Simulation summary

LDA gives C₄SiTa₂W (P3m1) (+1.6% biaxial strain parallel to (0001)) a cell volume per atom of 13 Å3/atom. PBEsol+D3(BJ) predicts that AgCaSr₂ (P4mm) has a calculated energy gap of 0.0 eV. HSE06 predicts that Zr2Te3SeCl4 (Cm) (+3% shear strain between [100] and [010]) has a lowest Γ-point phonon frequency excluding acoustic modes (imaginary reported as negative) of 53.30 cm-1. PBEsol predicts that CoMn₂Ni (P4/mmm) (remark: not the ground state; without LO-TO splitting) has a highest-frequency Γ mode without LO–TO splitting of 291 cm-1. BLYP predicts that O₂TeY₂ (I4/mmm) (ε_biax = +1.6% in the (110) plane, all other strains zero) has a calculated minimum vertical band gap of 2.332 eV. MS-B86bl gives BiPb₂SbSe₅ (Cm) an E_f of -0.3 eV atom⁻¹. OFR2 gives CuSr₂Zn (R3m) a cell volume per atom of 32 Å3/atom. DD-r²SCANH gives CdMg₂O₄Zn (Cm) a calculated minimum vertical band gap of 4.162 eV. PET-OMAD-S (machine-learned potential) gives Na₂PtS₂ (Immm) a bulk modulus B0 of 41 GPa. r2SCAN predicts that K₂LiP (R3m) (remark: doubtful) has a directionally averaged hole effective mass (harmonic mean) of 0.618 m₀. PBEsol predicts that Lu3ScS3O4 (Amm2) has an orientationally averaged electronic relative permittivity εr,∞ of 7.055 and a mean long-wavelength refractive index of 2.656. r2SCAN predicts that CaFeOTe (P2₁/m) (using the CaFeOSe cell parameters) has a mean nearest-neighbor separation of 2.248 angstrom and an average Te-site bond length (2 nearest neighbors) of 2.958 angstrom. r²SCAN0 gives Mg3BN3 (P4/mmm) a calculated energy gap of 2.3 eV. HSE06 gives BeSTe₂Zn₂ (P6₃mc) (+3% biaxial strain parallel to (112̄0)) a unit-cell parameter a of 4.127 angstrom, a c-axis lattice parameter of 20.59 angstrom, a mass density of 4.783 g/cc, a mean nearest-neighbor separation of 2.403 angstrom, a distance from tellurium to the closest atom in its first coordination shell of 2.499 angstrom and a longest Te–X distance (X = first-shell neighbor) of 2.713 angstrom. revTPSS gives B₃P₂Sb (P3m1) (-0.75% biaxial strain parallel to (0001)) a strain energy of 1.754 meV per atom and a half-trace of the in-plane stress tensor (compression negative) of -2.663 GPa. SCAN predicts that BiGa₂LaO₆ (Imm2) has a calculated minimum vertical band gap of 3.786 eV. PET-OMat-S (machine-learned potential) predicts that PdPtW (Cmcm) (using the WPdNi cell parameters) (remark: without LO-TO splitting) has a highest-frequency Γ mode without LO–TO splitting of 289 cm-1. MACE-MPA-0 (machine-learned potential) predicts that MoRhV₂ (P4/mmm) (remark: without LO-TO splitting) has a highest-frequency Γ mode without LO–TO splitting of 248 cm-1. MS1 predicts that Ca₂CuP₂Pd (P6̄m2) has a cell volume per atom of 19 Å3/atom. r2SCAN predicts that CaLi₂Sn₂Sr (P3̄m1) has a lowest Γ-point phonon frequency excluding acoustic modes (imaginary reported as negative) of 70.28 cm-1. GAM gives SrSbO2Cl (Cmcm) a calculated energy gap of 3.1 eV. r2SCAN gives Cu₂Sb (Fm3̄m) a mass density of 7.580 g/cc, a mean nearest-neighbor separation of 2.606 angstrom, a unit-cell parameter a of 6.019 angstrom and an average Cu-site bond length (4 nearest neighbors) of 2.606 angstrom. When Cu2Sb (P4/nmm) is measured, the density is 8.339 g/cm³. EAM (force field) predicts that Mo₇Ta (P4/mmm) (remark: without LO-TO splitting) has a highest-frequency Γ mode without LO–TO splitting of 278 cm-1. AM05 gives Ba₂InO₆Ru (Fm3̄m) (+1.5% biaxial strain parallel to (111)) (remark: not the ground state) a maximum spin magnetic moment on a single atom of 1.817 μ_B. HSE06 predicts that CuPbGeAs3 (P1) has a cell volume per atom of 25 Å3/atom. BEEF-vdW gives HfSeTe (P3̄m1) a lowest Γ-point phonon frequency excluding acoustic modes (imaginary reported as negative) of 11.52 cm-1. r2SCAN gives alpha-IrV (-1.2% [010] uniaxial strain) a longest Ir–X distance (X = first-shell neighbor) of 2.923 angstrom and an avg. transverse strain εT of 0.396 %. r²SCAN+D3(BJ)-ATM gives In₂N₅Sc₂Y (R3m) an average electron effective mass of 0.58 m₀. r2SCAN predicts that Ir₂MoTi₃ (Cmmm) (ε_biax = +1% in the (001) plane, all other strains zero) (remark: without LO-TO splitting) has a highest-frequency Γ mode without LO–TO splitting of 285 cm-1. PBEsol gives AuCuLiPSe₄ (I4̄) an E_f of -0.3 eV atom⁻¹. MS-B86bl predicts that CaMg2Te3 (Immm) has an average electron effective mass of 0.38 m₀. MACE-MPA-0 (machine-learned potential) gives KLaO₆Ti₂ (C2/m) (-1% [010] uniaxial strain) a cell volume per atom of 17 Å3/atom.